Compound  Symmetry  Theory  Result
rhombohedral Bi$_{2}$InTe$_{4}$  R-3m  r²SCAN+rVV10  absorption cross section per unit volume of a small sphere in water from 400 to 700 nm 7.2 μm²/μm³; absorption cross section per unit volume of a small sphere in water from 700 to 1350 nm 2.4 μm²/μm³
monoclinic Cs$_{3}$La$_{2}$TbTe$_{6}$  C2/m  r²SCAN+rVV10  volume 41.6 Å3/atom
ScTiAu4Ga2  P4/mmm  r²SCAN  real part of the dielectric constant at a wavelength of 633 nm -7.4; optical dielectric constant (imaginary part, 633 nm) 19
tetragonal Sr$_{2}$Ir$_{3}$InGa$_{4}$  P-4m2  r²SCAN  unsigned quadrupole coupling constant (QCC) of In 34.7 MHz; highest In NQR frequency 5.79 MHz
cubic Cs$_{3}$SbO$_{3}$  P2$_{1}$3  r²SCAN+rVV10  B$_{0}$ 23 GPa
HgI2Cl8  C2/c  r²SCAN+rVV10  ΔE$_{hull}$ 27 meV per atom; cohesion energy 1.75 eV atom⁻¹; density 3.71 g/cm^3; formation energy per atom including spin-orbit coupling -0.461 eV atom⁻¹
cubic ZnPuF$_{6}$  Fm-3m  r²SCAN  absolute value of the spin moment μ$_{S}$ at the Pu site (SOC included) 3.34 μB
tetragonal MgTiRhZn  P4mm  r²SCAN  EFG tensor eigenvalue V$_{zz}$ for Mg -0.78 ×10²¹ V/m²; EFG asymmetry parameter η at the Mg site 0.00; unsigned quadrupole coupling constant (QCC) of Mg 3.75 MHz; highest Mg NQR frequency 1.13 MHz; EFG tensor eigenvalue V$_{zz}$ for Ti 1.58 ×10²¹ V/m²; EFG asymmetry parameter η at the Ti site 0.00
monoclinic Zr$_{2}$PtCu  P2$_{1}$/m  r²SCAN  absorption cross section per unit volume of a small sphere in water from 400 to 700 nm 17 μm²/μm³; absorption cross section per unit volume of a small sphere in water from 700 to 1350 nm 4.7 μm²/μm³
trigonal Sr$_{3}$Sb$_{2}$  P-3m1  r²SCAN+rVV10  volume 38.1 Å3/atom
tetragonal W$_{2}$Si  I4/mcm  r²SCAN  absorption cross section per unit volume of a small sphere in water from 400 to 700 nm 13 μm²/μm³; absorption cross section per unit volume of a small sphere in water from 700 to 1350 nm 5.2 μm²/μm³
orthorhombic FeI$_{3}$Cl$_{4}$  Imm2  r²SCAN+U+rVV10  absolute value of the spin moment μ$_{S}$ at the Fe site (SOC included) 3.85 μB; absolute value of the spin moment μ$_{S}$ at the Cl site (SOC included) 0.13 μB
orthorhombic BaV$_{2}$O$_{5}$  Pmmn  r²SCAN+U  hole eff. mass (a direction) 3.2 m0; hole eff. mass (c direction) 30 m0
monoclinic Fe$_{2}$PoBr$_{8}$  C2/m  r²SCAN+U+rVV10  m*$_{DOS}$ (electrons) 1.5 m0; conduction band effective density of states N$_{c}$ at 300 K 4.6e+19 cm⁻³; energy distance to the next-lowest conduction band with the same spin orientation 0.32 eV; effective mass of a hole (m*$_{h}$) 3.0 m0; m*$_{DOS}$,h 4.4 m0; effective density of states in the valence band at 300 K 2.3e+20 cm⁻³
orthorhombic Co$_{5}$RuAl$_{6}$  Cmmm  r²SCAN  B$_{0}$ 182 GPa
orthorhombic Ta$_{3}$Co$_{5}$  Cmcm  r²SCAN  mean Ta Bader volume 13.5 Å3; mean Co Bader volume 13.2 Å3